We ran r2SCAN+D3(BJ) on Au (space group Im-3m) (remark: doubtful) and found that its density of states within about 0.2 eV of the Fermi level is 0.266 states/eV per atom and its mean Fermi velocity is 15.01 10⁵ m/s.
When a sheet of LiSbSe2 (in-plane ε_xx = ε_yy = +1%) is calculated with revTPSS, the energy relative to the unstrained cell is 1.815 meV/atom and the mean in-plane stress, positive in tension is 1.431 N/m.
We ran PET-OMat-S (machine-learned potential) on AgCuSn2 (space group P-3m1) and found that its lowest optical phonon at the zone centre (negative if imaginary) is 77.55 cm⁻¹.
We ran SevenNet-l3i5 (machine-learned potential) on theta-Ga2Cu (space group P4/mmm) and found that its formation energy is -0.02 eV per atom.
When TiTe2 (space group Fd-3m) (on the lattice of SnTe2) is calculated with DFT-PBEsol (remark: without LO-TO splitting), the highest zone-center phonon is 226 cm⁻¹.
When ordered Sc0.5Ga0.25Al0.25N (space group P3m1, trigonal) is calculated with DFT-PBEsol, the volume is 12.5 Å³ per atom.
We ran PBE+D4 on hcp Ag (space group P63/mmc) (remark: without LO-TO splitting) and found that its highest zone-center phonon is 180 cm⁻¹.
When V2MnCoSb2 (vanadium manganese cobalt antimonide) (space group R3m, rhombohedral) is calculated with DFT-PBE, the bulk modulus is 155 GPa.